DFT results

compound  space group  case  theory  result
N7Sc5Ti4  #12  -  r2SCAN  bulk modulus 191 GPa
BeCa5MgMn11P12  #1  -  r2SCAN  ΔH_f -0.91 eV/atom
PbScS2  R-3m  (10-11) surface  r2SCAN  vacuum work function 4.37 eV
Hf6In3N4  #160  -  r2SCAN  crystal density 11.99 g/cm^3; energy relative to the most stable decomposition products 66 meV/atom; cohesive energy of the solid 6.20 eV/atom; total DOS at the Fermi energy 0.41 per eV per atom